First-principles data

Within r2SCAN, the sulvanite-type Cu3TaS4 (100) surface (P-43m, #215) (top layer half a layer of Cu, then 2 S, from the bulk band edges) is found to have an E_vac − E_VBM of 4.74 eV.
The (11-21) surface of SmZnTl (P63/mmc) (ending in Sm over ZnTl) was studied in r2SCAN, where its WF equals 3.56 eV.